Q: What does MACE-MPA-0 (machine-learned potential) give for W substituting for Ti (site 4 of 5) in Ti<sub>5</sub>VC<sub>2</sub>N<sub>4</sub> (Cm, No. 8) (1 in every 15 substituted)?
A: The substitution energy is 3.13 eV.